Calculated properties

At the GGA-PBE level, zinc-blende InSb in F-43m shows a Voigt–Reuss–Hill shear modulus of 19.47 GPa, a Young's modulus (Voigt–Reuss–Hill average) of 49.63 GPa, an elastic tensor component C11 of 54.24 GPa, an elastic tensor component C12 of 27.83 GPa, an elastic tensor component C44 of 25.26 GPa and a ν (Hill average) of 0.274. In the lab, InSb (F-43m) shows a shear modulus of 24.2 GPa (zincblende, isotropic polycrystal average), a Young's modulus of 61.9 GPa (zincblende, isotropic polycrystal average), a C11 of 67.2 GPa (single crystal, 298 K, adiabatic), a C12 of 37.35 GPa (zincblende, 298 K), a C44 of 31.32 GPa (sphalerite, single crystal, extrapolated to 0 K) and a Poisson's ratio of 0.27 (sphalerite).
At the PET-OMat-S (machine-learned potential) level, cubic Ge2Ru in Fm-3m shows a Voigt–Reuss–Hill shear modulus of 21.13 GPa, a Young's modulus (Voigt–Reuss–Hill average) of 59.96 GPa, an elastic tensor component C11 of 148.8 GPa, an elastic tensor component C12 of 109.8 GPa, an elastic tensor component C44 of 22.29 GPa and a ν (Hill average) of 0.419.
According to MEAM (force field), orthorhombic CoFeMnNi5 in Pmm2 has a Voigt–Reuss–Hill shear modulus of 81.08 GPa, a Young's modulus (Voigt–Reuss–Hill average) of 212.3 GPa, a ν (Hill average) of 0.309, a polycrystalline longitudinal sound velocity of 5.869 km/s, a transverse sound velocity vt of the polycrystalline aggregate of 3.083 km/s and a Debye temperature ΘD from the average sound velocity of 457.8 K.
At the r2SCAN meta-GGA level, beta-MoSi2 in P6_222 shows a Voigt–Reuss–Hill shear modulus of 164.8 GPa, a Young's modulus (Voigt–Reuss–Hill average) of 396.2 GPa, an elastic tensor component C11 of 441.2 GPa, an elastic tensor component C12 of 75.69 GPa and an elastic tensor component C13 of 129.2 GPa. As measured, MoSi2 (I4/mmm) has a Young's modulus of 421.69 GPa (293 K). As measured, MoSi2 (tetragonal, I4/mmm) has a shear modulus of 166.5 GPa (sample density 6.041 g/cm3, about 97% dense).
At the r2SCAN meta-GGA level, BaCaHf2O6 in Pmm2 shows a Voigt–Reuss–Hill shear modulus of 86.73 GPa, a Young's modulus (Voigt–Reuss–Hill average) of 220.0 GPa, a ν (Hill average) of 0.268, a polycrystalline longitudinal sound velocity of 6.061 km/s and a transverse sound velocity vt of the polycrystalline aggregate of 3.412 km/s.
According to PET-OMAD-S (machine-learned potential), orthorhombic AsGa6P2Sb3 in Pmm2 has a Voigt–Reuss–Hill shear modulus of 32.38 GPa, a Young's modulus (Voigt–Reuss–Hill average) of 82.06 GPa, a ν (Hill average) of 0.267, an empirical-model Hv of 4.889 GPa, a polycrystalline longitudinal sound velocity of 4.427 km/s and a transverse sound velocity vt of the polycrystalline aggregate of 2.495 km/s.
At the SevenNet-l3i5 (machine-learned potential) level, InAlO3 in R3c shows a Voigt–Reuss–Hill shear modulus of 91.93 GPa, a Young's modulus (Voigt–Reuss–Hill average) of 233.1 GPa, an elastic tensor component C11 of 346.6 GPa, an elastic tensor component C12 of 144.8 GPa, an elastic tensor component C13 of 82.42 GPa and an elastic tensor component C33 of 238.8 GPa.
According to MACE-MPA-0 (machine-learned potential), ZnIn2GeO6 in P-6m2 has a Voigt–Reuss–Hill shear modulus of 40.00 GPa, a Young's modulus (Voigt–Reuss–Hill average) of 107.4 GPa, an elastic tensor component C11 of 213.4 GPa, an elastic tensor component C12 of 140.7 GPa, an elastic tensor component C13 of 92.52 GPa and an elastic tensor component C33 of 97.14 GPa.
At the GGA-PBEsol level, rhombohedral MgO6Sn2Zn in R3 shows a Voigt–Reuss–Hill shear modulus of 63.48 GPa, a Young's modulus (Voigt–Reuss–Hill average) of 167.6 GPa, an elastic tensor component C11 of 289.2 GPa, an elastic tensor component C12 of 135.8 GPa and an elastic tensor component C13 of 89.60 GPa.
According to PET-OMat-S (machine-learned potential), Pt2GeSi in P21/m has a Voigt–Reuss–Hill shear modulus of 50.18 GPa and a Young's modulus (Voigt–Reuss–Hill average) of 135.8 GPa.
At the PBE+D3(BJ) level, Cd2AsI in R3m (remark: doubtful) shows a Voigt–Reuss–Hill shear modulus of 6.39 GPa, a Young's modulus (Voigt–Reuss–Hill average) of 17.75 GPa, an elastic tensor component C11 of 55.32 GPa, an elastic tensor component C12 of 39.42 GPa, an elastic tensor component C13 of 9.89 GPa and an elastic tensor component C33 of 33.90 GPa.
According to PET-OMAD-S (machine-learned potential), tetragonal PtSi2Ta in P4/mmm has a Voigt–Reuss–Hill shear modulus of 55.82 GPa, a Young's modulus (Voigt–Reuss–Hill average) of 153.5 GPa, a ν (Hill average) of 0.375, a polycrystalline longitudinal sound velocity of 4.724 km/s, a transverse sound velocity vt of the polycrystalline aggregate of 2.111 km/s and a Debye temperature ΘD from the average sound velocity of 291.9 K.
According to MACE-MPA-0 (machine-learned potential), B2 InRh has a Voigt–Reuss–Hill shear modulus of 46.77 GPa, a Young's modulus (Voigt–Reuss–Hill average) of 126.5 GPa, an elastic tensor component C11 of 172.8 GPa, an elastic tensor component C12 of 127.1 GPa, an elastic tensor component C44 of 75.26 GPa and a ν (Hill average) of 0.352.
At the GFN1-xTB (tight binding) level, 2H-WSSe in P63mc shows a Voigt–Reuss–Hill shear modulus of 39.60 GPa, a Young's modulus (Voigt–Reuss–Hill average) of 97.41 GPa, an elastic tensor component C11 of 195.0 GPa, an elastic tensor component C12 of 28.94 GPa and an elastic tensor component C13 of 12.07 GPa.
At the SevenNet-0 (machine-learned potential) level, hexagonal GaInO6Sc2 in P-6m2 shows a Voigt–Reuss–Hill shear modulus of 60.85 GPa, a Young's modulus (Voigt–Reuss–Hill average) of 162.4 GPa, an elastic tensor component C11 of 252.6 GPa, an elastic tensor component C12 of 152.2 GPa, an elastic tensor component C13 of 113.8 GPa and an elastic tensor component C33 of 217.2 GPa.
According to r2SCAN meta-GGA, tetragonal AsB2N in P-4m2 has a Voigt–Reuss–Hill shear modulus of 182.5 GPa, a Young's modulus (Voigt–Reuss–Hill average) of 422.9 GPa, an elastic tensor component C11 of 460.3 GPa, an elastic tensor component C12 of 37.26 GPa and an elastic tensor component C13 of 101.6 GPa.
According to MACE-MPA-0 (machine-learned potential), L12 Fe3Pd in Pm-3m has a Voigt–Reuss–Hill shear modulus of 39.59 GPa, a Young's modulus (Voigt–Reuss–Hill average) of 108.5 GPa, an elastic tensor component C11 of 156.9 GPa, an elastic tensor component C12 of 130.2 GPa, an elastic tensor component C44 of 78.61 GPa and a ν (Hill average) of 0.370.
At the PET-OMat-S (machine-learned potential) level, orthorhombic Fe2ReSi2Y in Cmmm shows a Voigt–Reuss–Hill shear modulus of 82.80 GPa, a Young's modulus (Voigt–Reuss–Hill average) of 209.7 GPa, a ν (Hill average) of 0.266, a polycrystalline longitudinal sound velocity of 5.629 km/s, a transverse sound velocity vt of the polycrystalline aggregate of 3.176 km/s and a Debye temperature ΘD from the average sound velocity of 427.1 K.
At the DFT-LDA level, rhombohedral ordered PbS0.5Se0.5 in R-3m shows a Voigt–Reuss–Hill shear modulus of 35.58 GPa, a Young's modulus (Voigt–Reuss–Hill average) of 89.62 GPa, an elastic tensor component C11 of 107.4 GPa, an elastic tensor component C12 of 31.28 GPa and an elastic tensor component C13 of 47.73 GPa.
According to GGA-PBEsol, tetragonal AsCa2Rb2Sb in P4mm has a Voigt–Reuss–Hill shear modulus of 10.74 GPa, a Young's modulus (Voigt–Reuss–Hill average) of 27.43 GPa, an elastic tensor component C11 of 42.60 GPa, an elastic tensor component C12 of 4.93 GPa and an elastic tensor component C13 of 14.21 GPa.
According to GGA-PBE, w-BN in P63mc has a Voigt–Reuss–Hill shear modulus of 383.1 GPa, a Young's modulus (Voigt–Reuss–Hill average) of 856.5 GPa, an elastic tensor component C11 of 926.7 GPa, an elastic tensor component C12 of 129.3 GPa and an elastic tensor component C13 of 58.47 GPa. Experimentally, BN (cubic, F-43m) has a shear modulus of 405 GPa (polycrystal, 298 K). Experimentally, BN (phase not stated) has a Young's modulus of 33.8 GPa (ceramic, 298 K, perpendicular to grain).
According to GGA-PBE, cubic perovskite O3PbSn has a Voigt–Reuss–Hill shear modulus of 79.68 GPa, a Young's modulus (Voigt–Reuss–Hill average) of 201.3 GPa, an elastic tensor component C11 of 267.1 GPa, an elastic tensor component C12 of 78.90 GPa and an elastic tensor component C44 of 71.31 GPa.
At the MACE-MPA-0 (machine-learned potential) level, CdSiCTe in P3m1 shows a Voigt–Reuss–Hill shear modulus of 12.41 GPa, a Young's modulus (Voigt–Reuss–Hill average) of 34.43 GPa, an elastic tensor component C11 of 62.49 GPa, an elastic tensor component C12 of 47.45 GPa, an elastic tensor component C13 of 32.53 GPa and an elastic tensor component C33 of 113.2 GPa.
According to PET-OMat-S (machine-learned potential), tetragonal ordered ZnS0.5Se0.5 in P-4m2 has a Voigt–Reuss–Hill shear modulus of 30.70 GPa, a Young's modulus (Voigt–Reuss–Hill average) of 78.98 GPa and an energy per atom referenced to the Cm structure of 1.80 meV per atom.
According to GFN1-xTB (tight binding), rhombohedral Al3As2Ga2P3 in R3m has a Voigt–Reuss–Hill shear modulus of 34.36 GPa, a Young's modulus (Voigt–Reuss–Hill average) of 87.82 GPa, an elastic tensor component C11 of 119.3 GPa, an elastic tensor component C12 of 43.29 GPa, an elastic tensor component C13 of 35.30 GPa and an elastic tensor component C33 of 127.1 GPa.
According to PET-OMat-S (machine-learned potential), hexagonal CaCo10Ti in P6/mmm has a Voigt–Reuss–Hill shear modulus of 30.64 GPa, a Young's modulus (Voigt–Reuss–Hill average) of 85.62 GPa, an elastic tensor component C11 of 163.6 GPa, an elastic tensor component C12 of 140.7 GPa, an elastic tensor component C13 of 95.01 GPa and an elastic tensor component C33 of 271.3 GPa.
According to PET-OMat-S (machine-learned potential), Mg2CdZnSe4 in Pm has a Voigt–Reuss–Hill shear modulus of 18.34 GPa and a Young's modulus (Voigt–Reuss–Hill average) of 48.67 GPa.
At the GFN1-xTB (tight binding) level, orthorhombic As2In7P5 in Imm2 (Imm2 atomic arrangement with 29% mixed pairs) shows a Voigt–Reuss–Hill shear modulus of 21.92 GPa and a Young's modulus (Voigt–Reuss–Hill average) of 58.93 GPa.
At the SevenNet-l3i5 (machine-learned potential) level, tetragonal Hf2NbO9Sr3 in P4/mmm shows a Voigt–Reuss–Hill shear modulus of 80.63 GPa, a Young's modulus (Voigt–Reuss–Hill average) of 208.2 GPa, an elastic tensor component C11 of 332.7 GPa, an elastic tensor component C12 of 86.13 GPa, an elastic tensor component C13 of 85.66 GPa and an elastic tensor component C33 of 314.3 GPa.
According to PET-OMat-S (machine-learned potential), hcp Au in P63/mmc has a Voigt–Reuss–Hill shear modulus of 12.84 GPa, a Young's modulus (Voigt–Reuss–Hill average) of 37.32 GPa, an elastic tensor component C11 of 151.6 GPa, an elastic tensor component C12 of 134.9 GPa, an elastic tensor component C13 of 115.4 GPa and an elastic tensor component C33 of 154.2 GPa. Measurements on Au (Fm-3m) find a shear modulus of 27 GPa (approximate value). Measurements on Au (fcc, Fm-3m) find a Young's modulus of 79 GPa.
At the GGA-PBEsol level, AgCuS in Cmcm shows a Voigt–Reuss–Hill shear modulus of 17.09 GPa, a Young's modulus (Voigt–Reuss–Hill average) of 46.31 GPa, a ν (Hill average) of 0.355, a polycrystalline longitudinal sound velocity of 3.460 km/s, a transverse sound velocity vt of the polycrystalline aggregate of 1.641 km/s and a Debye temperature ΘD from the average sound velocity of 210.8 K.
At the GGA-PBEsol level, GaP in F-43m (on the lattice of GaAs) shows a Voigt–Reuss–Hill shear modulus of 45.63 GPa, a Young's modulus (Voigt–Reuss–Hill average) of 103.4 GPa, an elastic tensor component C11 of 94.08 GPa, an elastic tensor component C12 of 23.27 GPa and an elastic tensor component C44 of 54.07 GPa. As measured, GaP (zincblende, F-43m) has a C12 of 62.53 GPa (single crystal, 300 K, n-type, 1-8e16 cm-3). As measured, unstrained GaP (F-43m) has a shear modulus of 56.5 GPa, a Young's modulus of 142 GPa and a C44 of 70.47 GPa (single crystal, 300 K). As measured, unstrained GaP (cubic, F-43m) has a C11 of 140.5 GPa.